Simulation summary

compound  symmetry  case  functional  remark  result
the reaction Al(CH3)3I* → Al(CH3)2I* + CH3* on Al-terminated D023-ZrAl3(110)  -  -  rev-vdW-DF2  this method puts whole depositions too far uphill; an adsorbate has partly split  reaction energy (each species adsorbed separately) -0.43 eV
Mo_Mg-doped MgZnO2 (Pmc21) at 12.5% site fraction, 2.6×10²¹ Mo/cm³  -  ordered alloy, periodic array of neutral dopants, at the undoped r2SCAN lattice, site symmetry 1, no spin-orbit coupling  r2SCAN  not checked against measurements; the host is distorted throughout the cell; another form is close in energy, and other methods may prefer it; the conduction band edge is ill-defined  shift on doping of the lowest level into which the conduction band edge splits (majority spin) -1.089 eV; spectral weight of the lowest level into which the conduction band edge splits (majority spin) 42 %; shift on doping of the second-lowest level into which the conduction band edge splits (majority spin) 0.822 eV; spectral weight of the second-lowest level into which the conduction band edge splits (majority spin) 34 %
amorphous Ga-Zn oxide (Ga:Zn = 2:1)  -  Ga atom (bonded to 4 O; 2.65 Å from the defect) at interstitial H (charge -1; as H on metal; nearest metals Ga at 1.5 Å, Zn at 2.2 Å, Ga at 2.7 Å, Ga at 3.2 Å and Zn at 3.7 Å)  r2SCAN  such values missed their lab check; a learned potential made the glass; usually not the lowest form at this charge  quadrupole coupling C_Q of ⁷¹Ga 14.7 MHz; field-gradient asymmetry η 0.58
H-terminated Si0.5Ge0.5(100)-(2×1) (one H per dimer atom)  -  Si atom (in C4H12NSi; bonded to 2 H and N, and to Si of the surface) of the adsorbed product of the step Si-H* + SiH2(NEt2)2 → Si-SiH2(NEt2)* + HNEt2, surface coverage 0.82 nm⁻²  r²SCAN+rVV10  one random arrangement of the alloy; the product may have lower forms  bond length Si-H 1.49 Å; bond length Si-N 1.71 Å; bond length Si-Si (to the surface) 2.36 Å; height above the adsorbate-free surface's top heavy atom 2.1 Å
cubic yttrium oxide  Ia-3  Sn interstitial (Sn(i)), most stable configuration on the diffusion path  r2SCAN  not checked against measurements  lowest principal value of the elastic dipole (positive if it expands the crystal) (charge +4, Fermi level at the valence band top) 13.0 eV; middle principal value of the elastic dipole (positive if it expands the crystal) (charge +4, Fermi level at the valence band top) 13.0 eV; highest principal value of the elastic dipole (positive if it expands the crystal) (charge +4, Fermi level at the valence band top) 15.4 eV
Cu diffusion along the coincidence interface of Ru(0001) with two sheets of graphene  -  graphene strained by -1% and -1% to fit a 13:16 surface-cell match at 13.9° rotation  rev-vdW-DF2  the same calculation in r2SCAN missed its lab check; an idealized interface  segregation energy from its most stable site in bulk Ru (negative if bound) -1.00 eV
the reaction Hf(NH2)F4* → Hf(NH)F4* + H* on Hf/N-terminated HfN(100)  -  -  rev-vdW-DF2  this method missed its lab check  activation barrier from the adsorbed reactant 1.27 eV
4H-silicon carbide  P63mc  Ir at the C position (IrC), 4H, C(k) site, q = +1  HSE06 (partly with r²SCAN force constants) + T-matrix  not checked against measurements; the defect's scattering is probably a little low; a charged defect's resonance can depend on the cell's size; from a small supercell, whose images affect the defect strongly  lowest resonant phonon-scattering frequency (sharp or broad, from the scattering phase shifts) 1.9 THz
HfSi2  Cmcm  C49 structure, axes c < a < b, in shear on (010) along [001], other stresses relaxed  RPBE  not checked against measurements  engineering shear strain at the peak stress 17.5 %
the aqueous oxidation of the Ge-Ge bond of Ge(GeH3)(OH)F-GeH3 (a cluster model of germanium) by H2O2  -  3 further explicit waters, etchant at 1 mol/L, multistep oxidation  PBE0-D3(BJ)/SMD//B3LYP-D4  this method missed its lab check; the change with temperature is unreliable; ωB97M-V's barriers for Ge and SiGe are far above those from measured etch rates  log10 of the Eyring rate per bond in s⁻¹ (80 °C, 1 mol/L of etchant) -4.3
an adatom of F on the S face on free-standing monolayer WSSe (Janus 2H)  -  -  dielectric-dependent range-separated hybrid r²SCAN  such values missed their lab check  transition level above valence band (+1/0) 0.98 eV; transition level below conduction band (+1/0) 1.78 eV; transition level relative to the vacuum level (+1/0) -5.13 eV; transition level above valence band (0/-1) 1.61 eV; transition level below conduction band (0/-1) 1.15 eV; transition level relative to the vacuum level (0/-1) -4.51 eV
In-Ga-Zn oxide (amorphous, 5:1:6 metal atomic ratio)  -  Zn atom (bonded to 4 O; 3.24 Å from the defect) at an O vacancy (charge +2; the missing O was bonded to 2 In and 2 Zn; nearest metals Zn at 2.1 Å, In at 2.2 Å, In at 2.3 Å, Zn at 2.4 Å and Zn at 3.2 Å)  r2SCAN  such values missed their lab check; a learned potential made the glass  quadrupole coupling C_Q of ⁶⁷Zn 18.3 MHz; field-gradient asymmetry η 0.27
formation of MoOCl3 and GeH3Cl from MoOCl4 and GeH3 via gas-phase abstraction  -  -  PW6B95-D3(BJ)//ωB97X-D3(BJ)  the same calculation in ωB97M-V missed its lab check on transition metals' reaction enthalpies  reaction enthalpy at 298 K -209.5 kJ/mol
bare Pt(111)  -  C atom (in C12H9Co2O6; bonded to 4 C) of reacted dicobalt hexacarbonyl tert-butylacetylene (split into C12H9Co2O6 (on Pt) and H (on Pt)), coverage 0.94 per nm²  r²SCAN on r²SCAN+rVV10 geometries  other products may be lower  Bader charge of C (ground state) 0.10 e; Bader charge of C (with the core hole, counting its charge) -0.97 e; adsorbate's gain of Bader electrons with the core hole (which overstates the charge transfer) 0.79
single O atom adsorbed on Ag(100)  -  -  transition-state theory on RPBE with r²SCAN+rVV10's prefactor  the same calculation in r2SCAN+rVV10 missed its lab check on barriers  rate per path of hopping in the easiest direction (25 °C) 64 s⁻¹; rate per path of hopping in the easiest direction (100 °C) 9600 s⁻¹; rate per path of hopping in the easiest direction (250 °C) 2.9e+06 s⁻¹; rate per path of hopping in the easiest direction (400 °C) 6.8e+07 s⁻¹
clean, distorted cubic TaN(100) surface  -  surface Ta atom (bonded to 5 N, and to O of the adsorbate; level with the adsorbate-free surface's top heavy atom) beside intact adsorbed NO, surface coverage 0.65 nm⁻²  r²SCAN ΔSCF on r²SCAN+rVV10 geometries  its lab check passed, but had no case like this; the thin slab distorts; the surface is metastable, as it has a lower form; the slab is probably too thin, so it may be 0.4 eV off; a bond of the surface opens  core-level Ta 4f7/2 binding-energy shift (relative to the substrate's own line) 0.43 eV; initial-state part of the Ta 4f7/2 shift (relative to the substrate's own line) 0.17 eV; final-state (screening) part of the Ta 4f7/2 shift (relative to the substrate's own line) 0.26 eV
HfO2  Pca21  N on O's site next to Sr on Hf's site, charge 0, spin 1/2, on the O site with 3 Hf at a mean 2.10 Å, about C1 symmetry, nucleus: N with 1 O at 1.38 Å, 2 Hf at 2.16 to 2.17 Å and 1 Sr at 2.71 Å, part of the defect and with the most spin  HSE06  the electron may be partly the host's own  principal ¹⁴N hyperfine value (smallest in size) -9.82 MHz; principal ¹⁴N hyperfine value (middle in size) -12.1 MHz; principal ¹⁴N hyperfine value (largest in size) 107 MHz; core-polarization part of the isotropic ¹⁴N hyperfine coupling -39.4 MHz
one rhenium atom on free-standing monolayer 1H-WS2 with a vacancy of one tungsten and all its six sulfur neighbours  -  at the relaxed adatom position  r²SCAN+rVV10  this method missed its lab check  distance from the sheet's mid-plane 0.00 Å
Mo diffusion along the (21-31) twin boundary in hcp Ru  -  -  RPBE  the same calculation in r2SCAN missed its lab check  segregation energy from its most stable site in bulk Ru (negative if bound) -0.27 eV
2×1 Si(001) surface (clean except at the reaction site)  -  band of the antisymmetric Si-H stretch of SiH2 bonded to two Ge (one mode per cell) at the reacting site before the step SiH2* → SiH* + H* (bridging neighbouring atoms of two dimers in one row (Ge and Ge)), 2.4 nm² per periodic cell  rev-vdW-DF2  not checked against measurements  infrared intensity (per cell, field normal to the surface) 31 km/mol
(0001) surface of β-Si3N4 with 6.0 F/nm² and 6.0 NH/nm²  -  C atom (in CH3; bonded to 3 H, and to Si of the surface) of reacted AlMe2(OiPr) (split into C4H10AlFO (with F from the slab, on F) and CH3 (on Si)), surface coverage 0.67 nm⁻²  HSE06 ΔSCF on r²SCAN+rVV10 geometries  not checked against measurements; other products may be lower  core-level C 1s binding-energy shift (relative to C bonded to 3 H and Al in gaseous AlMe2(OiPr)) -0.38 eV
AlAs (aluminum arsenide)  F-43m  tensile axis ∥ [210], all other σij = 0  r2SCAN  -  transverse strain (along [001], at 1% tensile strain) -0.4 %; transverse strain (along [001], at 2.5% tensile strain) -1.0 %; transverse strain (along [001], at 5% tensile strain) -2.0 %; transverse strain (along [001], at 7.5% tensile strain) -3.2 %; transverse strain (along [001], at 10% tensile strain) -4.3 %; transverse strain (along [001], at 12.5% tensile strain) -5.6 %
h-BN  P63/mmc  Si on B's site next to Si on B's site, at the measured lattice, charge 0  r2SCAN  such values missed their lab check  initial-state N 1s binding-energy shift from the perfect crystal (one atom 3.3 Å from the defect's centre) -0.83 eV; initial-state N 1s binding-energy shift from the perfect crystal (one atom 3.7 Å from the defect's centre) -0.82 eV; initial-state N 1s binding-energy shift from the perfect crystal (one atom 3.9 Å from the defect's centre) -0.92 eV
gas-phase insertion NbH3Cp2 + SiCl2 → NbH2(SiHCl2)Cp2  -  -  PW6B95-D3(BJ)//ωB97X-D3(BJ)  the same calculation in ωB97M-V missed its lab check on transition metals' reaction enthalpies  reaction enthalpy at 298 K -232.1 kJ/mol